Simulation summary

- Ba-substituted polar orthorhombic Hf0.5Zr0.5O2 with Ba on 3.12% of cation sites and 1.56% of the O sites vacant to compensate it, (001) film, +3% epitaxial strain, one Zr16Hf15BaO63 SQS supercell: HSE06 on r2SCAN+rVV10 geometries (remark: not checked against measurements) theoretical bandgap (counting any defect levels) 5.11 eV
- vacancy-compensated La-doped HfO2 (monoclinic, P21/c) with 6.25% La on cation sites and 1.56% vacancies on O sites, epitaxial constraint: polar phase (001), biaxial strain -3%, orientation of lowest energy for this phase, 1 SQS, Hf30La2O63: DFT (LDA) (remark: not checked against measurements) theoretical bandgap (counting any defect levels) 3.60 eV
- Al0.75Sc0.25N:Ca (rock salt, 12.5 cation% Ca, 4.17% of N sites vacant for charge compensation), no applied stress, one SQS realization with cell contents Al30Sc12Ca6N46: DFT-PBEsol (remark: the same calculation in HSE06 missed its lab check) theoretical bandgap (counting any defect levels) 1.03 eV
- Gd,Si-codoped polar orthorhombic (Pca2_1) ZrO2 with Gd on 6.25% and Si on 3.12% of the cation sites and compensating vacancies on 1.56% of the O sites, no applied stress, one SQS realization with cell contents Zr29Gd2SiO63: HSE06 on r2SCAN+rVV10 geometries (remark: not checked against measurements; 4f levels left out) theoretical bandgap (counting any defect levels) 5.22 eV
- ZrO2 in the tetragonal P42/nmc phase with 6.25% cerium substitution on the cation sublattice, epitaxial constraint: polar phase (111), biaxial strain 0%, orientation of lowest energy for this phase, 1 SQS, Zr30Ce2O64: DFT (LDA) (remark: not checked against measurements) theoretical bandgap (counting any defect levels) 2.55 eV
- P42/nmc-phase Hf0.25Zr0.75O2 (tetragonal), no applied stress, one SQS realization with cell contents Zr24Hf8O64: DFT (LDA) theoretical bandgap 4.05 eV
- non-polar orthorhombic HfO2 (space group Pbcn) doped with 6.25 cat.% Sc and charge-balanced by oxygen vacancies on 1.56% of oxygen sites, no applied stress, one SQS realization with cell contents Hf30Sc2O63: r2SCAN+rVV10 (remark: not checked against measurements) theoretical bandgap (counting any defect levels) 4.16 eV
- Ti-doped m-Hf0.5Zr0.5O2 (P21/c), 6.25 cat% Ti, epitaxial constraint: polar phase (001), biaxial strain -3%, orientation of lowest energy for this phase, 1 SQS, Hf15Zr15Ti2O64: HSE06 on r2SCAN+rVV10 geometries (remark: not checked against measurements) theoretical bandgap (counting any defect levels) 4.82 eV
- polar orthorhombic (Pca21) Hf0.5Zr0.5O2 with Nb on 6.25% of the cation sites and N on 3.12% of the anion sites, stress-free, one quasi-random Hf15Zr15Nb2O62N2 cell, uniform polarization reversal with oxygen crossing the cation planes, through Pbcm: HSE06 on r2SCAN+rVV10 geometries theoretical bandgap (at the transition state) 4.60 eV
- Sc-substituted polar orthorhombic Hf0.5Zr0.5O2 with Sc on 6.25% of cation sites and 1.56% of the O sites vacant to compensate it, (001) film, in-plane biaxial strain -2%, a single quasi-random Hf15Zr15Sc2O63 configuration, best (lowest) unconstrained path found for reversing P in 32 f.u.: HSE06 on r2SCAN+rVV10 geometries theoretical bandgap (at the transition state) 5.23 eV
- stack of α-In2Se3-type In2S3 (fourfold side up), α-In2Se3-type In2S3 (fourfold side down) and α-In2Se3-type In2S3 (fourfold side down) (bottom to top) in AcBbA BaAcB AbBcA stacking, stacking sequence read from the bottom up, capital letters denote anions: rev-vdW-DF2 (remark: not checked against measurements; rough, as the gap is nearly or fully closed; a negative gap means that bands overlap) theoretical bandgap -0.05 eV
- vacancy-compensated Mg-doped ZrO2 (monoclinic, P21/c) with 3.12% Mg on cation sites and 1.56% vacancies on O sites, no applied stress, one SQS realization with cell contents Zr31MgO63: HSE06 on r2SCAN+rVV10 geometries (remark: not checked against measurements) theoretical bandgap (counting any defect levels) 5.10 eV
- Ce-doped polar orthorhombic Hf0.5Zr0.5O2 (Pca2₁) with Ce on 25% of cation sites, 0 GPa, one Hf12Zr12Ce8O64 quasirandom supercell, lowest of the unconstrained ferroelectric switching paths found, 32 formula units: HSE06 on r2SCAN+rVV10 geometries (remark: the saddle is unconfirmed) theoretical bandgap (at the transition state) 3.84 eV
- Pca2₁ HfO2 with an uncompensated oxygen-vacancy concentration of 3.12% of the O sublattice, (111) film at -2% biaxial strain, Hf32O62 cell, lowest unconstrained path found for polarization reversal in 32 formula units: HSE06 on r2SCAN+rVV10 geometries theoretical bandgap (at the transition state) 2.31 eV
- wurtzite Al0.75Sc0.25N with Ge on 6.25% of the cation sites and compensating vacancies on 2.08% of the cation sites, stress-free, one quasi-random Al32Sc12Ge3N48 cell: hybrid DFT (HSE06) (remark: this method missed its lab check) theoretical bandgap (counting any defect levels) 3.90 eV
- wz-AlN, (0001) film strained biaxially by -3%, single-domain switching through the nonpolar layered hexagonal structure: HSE06 on r2SCAN+rVV10 geometries theoretical bandgap (at the transition state) 5.17 eV